Calculated properties

- monoclinic CSi₅ [C2/m, No. 12]: r2SCAN meta-GGA C-site bond length averaged over the 4 nearest neighbours 1.991 Å
- Ge4C [C2/m]: r2SCAN meta-GGA C-site bond length averaged over the 4 nearest neighbours 2.074 Å